First-principles data

* Pb2UP2O10 (C2/m): r2SCAN meta-GGA average nearest-neighbor distance at the 12-coordinate Pb site 2.956 angstrom